Calculations on the reaction Ru(dmpd)2* + O* → Ru(CH3C(CH2)CHC(CH2)CH2)(dmpd)* + OH* on Ru(10-15) precovered with 5.9 O per nm² (1.69 nm² cell, dmpd: 2,4-dimethylpentadienyl) with RPBE//rev-vdW-DF2 (remark: the layer rearranges into a higher form than its reference, and a lower one may exist; the search may have missed a lower arrangement of the layer) yield an activation barrier from the separately adsorbed reactants of 1.12 eV. Calculations on the reaction Ir(CH2CHCH2)(CO)3* + O* → Ir(CH2CHCH2)(CO)2* + CO2* on Ir(211) precovered with 7.7 O per nm² (1.82 nm² cell) with optB88-vdW//rev-vdW-DF2 (remark: the same calculation in rev-vdW-DF2 missed its lab check on clean surfaces' barriers; an adsorbed state may be short-lived; it may split as it lands; the barrier may be too high, as the path starts above the reactants' lowest state; a lower path, on which other bonds change too, may exist) yield an activation barrier from the separately adsorbed reactants of 1.28 eV. With RPBE//rev-vdW-DF2, we obtain for the elementary step Hf(NH2)Br3* + H* → Hf(NH2)Br2* + HBr* on Hf/N-terminated HfN(100) (remark: a lower path, on which other bonds change too, may exist; freeing the products takes more than this barrier; a reactant or product has no intact minimum) an activation barrier from the separately adsorbed reactants of 3.17 eV. Calculations on the reaction ZrCp2Cl2* + H* → ZrCpCl2* + CpH* on Al-terminated D023-ZrAl3(110) with rev-vdW-DF2 (remark: this method missed its lab check; a lower path, on which other bonds change too, may exist; only an estimate, as no saddle converged) yield an activation barrier from the separately adsorbed reactants of 1.53 eV. With r2SCAN+rVV10//rev-vdW-DF2, we obtain for the reaction CH2CCH* + O* → CHCCH* + OH* on Rh(100) (remark: the same calculation in rev-vdW-DF2 missed its lab check) an activation barrier from the separately adsorbed reactants of 1.14 eV. Calculations on the elementary reaction MoBr4(ads) + SiI3(ads) → MoBr3(ads) + SiBrI3(ads) on Mo/Si-terminated tetr-MoSi2(110) with rev-vdW-DF2 (remark: this method missed its lab check) yield an activation barrier from the separately adsorbed reactants of 1.17 eV. Calculations on the reaction H2* + Cl* → HCl* + H* on Si-terminated C54-TiSi2(111) precovered with 10.3 Cl per nm² (1.36 nm² cell) with optB88-vdW//rev-vdW-DF2 (remark: the same calculation in rev-vdW-DF2 missed its lab check on clean surfaces' barriers; the surface itself rearranges; the layer rearranges into a lower form than its reference; an adsorbed state may be short-lived; the layer has a lower arrangement that the search missed; the barrier may be far too high, as the path may not begin at the reactant's lowest pose; may include a further rebuilding of the surface; a lower path, on which other bonds change too, may exist) yield an activation barrier from the separately adsorbed reactants of 1.69 eV and a reverse activation barrier from the separately adsorbed products of 1.42 eV. Calculations on the reaction TiBr4* + H* → TiBr3* + HBr* on Al-terminated Al3Ti(110) precovered with 17.1 H per nm² (1.4 nm² cell) with rev-vdW-DF2 (remark: this method missed its lab check on clean surfaces' barriers; the barrier may be too high, as the path starts above the reactants' lowest state; the layer rearranges into a higher form than its reference, and a lower one may exist; the search may have missed a lower arrangement of the layer) yield an activation barrier from the separately adsorbed reactants of 2.48 eV. Calculations on the reaction of adsorbed hfac with adsorbed H2O2 to give adsorbed Hhfac and adsorbed OOH on Cu(111) (Hhfac: hexafluoroacetylacetone (enol), hfac: hexafluoroacetylacetonate) with optB88-vdW//rev-vdW-DF2 (remark: the same calculation in rev-vdW-DF2 missed its lab check; a lower minimum lies just before the saddle; the top lies below the separated reactants or products) yield an activation barrier from the separately adsorbed reactants of -0.04 eV. With r2SCAN+rVV10//rev-vdW-DF2, we obtain for the surface reaction NiCl2_ads + Al_ads → AlCl_ads + NiCl_ads on Al-terminated NiAl(100) (remark: the same calculation in rev-vdW-DF2 missed its lab check; the saddle is only one stage's, and another may be higher; DFT didn't follow the whole path) an activation barrier from the separately adsorbed reactants of 0.76 eV. Calculations on the reaction MoH2Cp2* + O* → MoH2(cyclo[CCHCHCHCH])(Cp)* + OH* on Mo(110) precovered with 11.4 O per nm² (1.75 nm² cell) with optB88-vdW//rev-vdW-DF2 (remark: the same calculation in rev-vdW-DF2 missed its lab check on clean surfaces' barriers; an adsorbate's ring lies on the surface, and has nearly left its metal; the layer rearranges into a lower form than its reference; the layer has a lower arrangement that the search missed; the barrier may be far too high, as the path may not begin at the reactant's lowest pose; the layer rearranges into a higher form than its reference, and a lower one may exist) yield an activation barrier from the separately adsorbed reactants of 1.76 eV. Calculations on the reaction Al(CH3CH(CH2)CH3)3Cl* + Ni(tmeda)Cl* → Ni(CH3CH(CH2)CH3)(tmeda)Cl* + Al(CH3CH(CH2)CH3)2Cl* on Al-terminated Ni2Al3(10-11) (tmeda: tetramethylethylenediamine) with rev-vdW-DF2 (remark: this method missed its lab check; only an estimate, as no saddle converged; further bonds break past the saddle; the top lies below the separated reactants or products) yield an activation barrier from the separately adsorbed reactants of 2.38 eV. Calculations on the reaction Sc(acac)3* + H* → Sc(acac)2* + Hacac* on Sc/Si-terminated ScSi(010) (axes c < a < b) (Hacac: acetylacetone (enol), acac: acetylacetonate) with rev-vdW-DF2 (remark: this method missed its lab check) yield an activation barrier from the separately adsorbed reactants of 2.65 eV. Calculations on the reaction CH3NC(CH3)O* + O* → CH3C(O)NCH2* + OH* on the Ni(111) surface with optB88-vdW//rev-vdW-DF2 (remark: the same calculation in rev-vdW-DF2 missed its lab check; the program warned about an electronic state) yield an activation barrier from the separately adsorbed reactants of 1.43 eV. With RPBE//rev-vdW-DF2, we obtain for the surface step MoO2Br2* + Si* → MoO2Br* + SiBr* on the Si-terminated Mo3Si(110) surface carrying 17.7 preadsorbed Si per nm² (1.35 nm² cell) (remark: the surface itself rearranges; an adsorbed state may be short-lived; the layer rearranges into a higher form than its reference, and a lower one may exist; the search may have missed a lower arrangement of the layer; a lower path, on which other bonds change too, may exist; a lower minimum lies just before the saddle) an activation barrier from the separately adsorbed reactants of 0.88 eV. With RPBE//rev-vdW-DF2, we obtain for the reaction Ti(Cp)* + H* → Ti* + CpH* on Si/Ti-terminated Ti5Si3(0001) (remark: the program warned about an electronic state; the path's real top is probably higher; only an estimate, as no saddle converged) an activation barrier from the separately adsorbed reactants of 3.47 eV.